First-principles data

At the harmonic transition-state theory on r2SCAN+rVV10//rev-vdW-DF2 level, the surface reaction TaBr5(ads) + AlCl3(ads) → AlBrCl3(ads) + TaBr4(ads) on Al-terminated Al3Ta(110) (remark: the same calculation in rev-vdW-DF2 missed its lab check on barriers; close to its periodic image, so may depend on the cell's size; further bonds break past the saddle) shows a log10 k$_{fwd}$ (s⁻¹ per site, unit coverages) at 200 °C of 4.9, a log10 k$_{fwd}$ (s⁻¹ per site, unit coverages) at 300 °C of 6.1, a log10 k$_{fwd}$ (s⁻¹ per site, unit coverages) at 400 °C of 6.9 and a base-10 logarithm of the per-site reverse rate constant in s⁻¹ at 300 °C and unit coverages of -0.2.
According to harmonic transition-state theory on RPBE//rev-vdW-DF2, CH$_3$CH$_2$CH$_2$* → CH$_3$CHCH$_2$* + H* on Ru/Si-terminated RuSi(110) with the CsCl structure has a log10 of the forward rate constant in s⁻¹ at 200 °C of 5.3, a log10 of the forward rate constant in s⁻¹ at 300 °C of 6.7, a log10 of the forward rate constant in s⁻¹ at 400 °C of 7.7 and a base-10 logarithm of the per-site reverse rate constant in s⁻¹ at 300 °C and unit coverages of 6.1.
At the harmonic transition-state theory on optB88-vdW//rev-vdW-DF2 level, the reaction Ti(NH)F4* + H* → Ti(NH)F3* + HF* on N/Ti-terminated TiN(100) (remark: the same calculation in rev-vdW-DF2 missed its lab check on barriers; a reactant or product has no intact minimum) shows a log10 k$_{fwd}$ (s⁻¹ per site, unit coverages) at 200 °C of -3.7, a log10 k$_{fwd}$ (s⁻¹ per site, unit coverages) at 300 °C of -0.8 and a log10 k$_{fwd}$ (s⁻¹ per site, unit coverages) at 400 °C of 1.3.
At the harmonic transition-state theory on RPBE//rev-vdW-DF2 level, the H-transfer step from adsorbed MoHO$_2$Br to the Mo(110) surface, MoHO$_2$Br* → MoO$_2$Br* + H* shows a log10 of the forward rate constant in s⁻¹ at 200 °C of 9.1, a log10 of the forward rate constant in s⁻¹ at 300 °C of 9.8, a log10 of the forward rate constant in s⁻¹ at 400 °C of 10.3 and a base-10 logarithm of the per-site reverse rate constant in s⁻¹ at 300 °C and unit coverages of 7.3.